First-principles data

1. B1 calcium selenide: r²SCAN+rVV10 formation energy per atom -2.34 eV atom⁻¹ [observed: formation enthalpy = -88 kcal/mol (298 K)]
2. Tm₂AlB₆ [Pbam]: r²SCAN (remark: 4f moments left out) magnetic moment per atom 0.00 μ_B/atom
3. ThPa3Co4Sn4 [P-4m2]: r²SCAN cell volume per atom 21.7 Å3/atom
4. V₆IrGa [Pm3̄]: r²SCAN formation energy per atom -0.41 eV atom⁻¹
5. SrSiP2 [I-42d]: r²SCAN ρ 3.21 g/cc
6. Na₂Pt₂B [Pbam]: r²SCAN magnetic moment per atom 0.00 μ_B/atom
7. La2Ni3 [Cmce]: r²SCAN magnetic moment per atom 0.00 μ_B/atom
8. Hg₂O (mercury(I) oxide) [P2₁/m]: rev-vdW-DF2 cell volume per atom 23.0 Å3/atom
9. Lu₂AgBiTe₂ [P3̄m1]: HSE calculated direct gap E_g^dir 1.83 eV
10. Mg3N2 [P-3m1]: r²SCAN magnetic moment per atom 0.00 μ_B/atom
11. KNbCl6 [R-3]: r²SCAN+rVV10 mean refractive index change per unit pressure 76.38 10⁻³ per GPa, highest AO figure of merit for longitudinal acoustic waves 176.77 10⁻¹⁵ s³/kg, Brillouin figure (n⁷p²/ρv)_max 1301 10⁻⁹ m² s/kg
12. PtHf2N2Br4 [C2/m]: HSE calculated bandgap 2.51 eV
13. Bi2UO6 [P-3m1]: r²SCAN+D4 ρ 10.06 g/cc, E_hull (compound itself excluded from the hull) 14 meV atom⁻¹
14. ZrW₃Tc₄ [Im3̄m]: GGA-PBEsol cell volume per atom 15.3 Å3/atom
15. AcBiI [Cmcm]: r²SCAN+rVV10 formation energy per atom -1.36 eV atom⁻¹
16. Zr₂TiGeO₈ [I4̄]: r²SCAN ε_∞ 5.05, minimum optical vibrational frequency 154 1/cm, max. Gamma-point phonon frequency (incl. LO/TO splitting) 834 1/cm, largest principal refractive index 2.29, max. principal BEC of Zr 5.95 e
17. RbTl₂In₂Br₅ [P2]: r²SCAN+rVV10 ρ 5.91 g/cc, energy of cohesion 2.88 eV atom⁻¹
18. CaCuH₃ [Pm3̄m]: GGA-PBE cell volume per atom 9.5 Å3/atom
19. K₃Nb₃O₆(BO₃)₂ [P31m], temperature: 300, grain: 20: Boltzmann equation in r²SCAN mean phonon Γ/ω at 300 K (r2SCAN BTE) 10.5 %
20. LuIr₂BeB [I4mm]: PBEsol, quasi-harmonic to first order α_L (directional mean, 300 K, PBEsol) 7.6 10⁻⁶/K, PBEsol mean coefficient of linear thermal expansion (CLTE) between 300 and 1000 K 8.2 10⁻⁶/K, PBEsol Grüneisen parameter γ at 300 K 1.36, PBEsol thermal pressure coefficient at 300 K 3.51 MPa/K
21. NaAlTe₂ [I4̄m2]: r²SCAN+rVV10 ρ 4.21 g/cc, energy of cohesion 3.20 eV atom⁻¹
22. MgRh₄Al₃ [P4/mmm]: GGA-PBEsol resistivity ρ at 300 K 3.7 μΩ-cm
23. KBiO₂ [Cm]: HSE calculated direct gap E_g^dir 3.06 eV
24. NaNbI₂Cl₆ [P1̄]: r²SCAN+rVV10 (remark: without LO-TO splitting) maximum zone-center phonon frequency (no LO-TO splitting) 365 1/cm
25. Zr₂GeTe₂ [R3̄m]: r²SCAN+rVV10 ρ 6.51 g/cc, E_hull (compound itself excluded from the hull) 24 meV atom⁻¹, energy of cohesion 5.19 eV atom⁻¹, electronic density of states at the Fermi level N(E_F) 0.27 per eV per atom
26. CrSi₂ (chromium disilicide) [I4/mmm]: GGA-PBEsol ρ 5.16 g/cc, electronic density of states at the Fermi level N(E_F) 0.10 per eV per atom [observed: CrSi2 (P6222): density = 4.95 g/cm³ (300 K, bulk sample)]
27. Y3In [Pm-3m]: r²SCAN max. atomic moment 0.41 Bohr magnetons, saturation magnetic polarisation J_s 0.18 T, unsigned degree of spin polarisation at E_F 56 %, energy of the lowest non-ferromagnetic order relative to the ferromagnetic state 12 meV per magnetic atom
28. LiMgCd2 [I4/mmm], wavelength: 250, thickness: 10: GGA-PBE lowest plasma energy ħω_p over all polarisations 7.28 eV, first plasmon energy 8.33 eV, CIE 1976 lightness (L*) 95, spectral width of the hyperbolic region 0.00 eV
29. NiCr₂Se₂S₂ [C2/m]: HSE calculated direct gap E_g^dir 1.65 eV
30. CsNa₂HSe₂ [I4mm]: at 0 K, r²SCAN maximum clamped Pockels coefficient r^S 21.21 pm/V, max. n³r^S 204.6 pm/V, clamped n³r/ε in the optimal direction (ε parallel to the applied field) 16.62 pm/V
31. ReGa₃ [Cmmm]: r²SCAN cell volume per atom 18.5 Å3/atom
32. MgTeO₄ [Cmmm]: r²SCAN formation energy per atom -1.75 eV atom⁻¹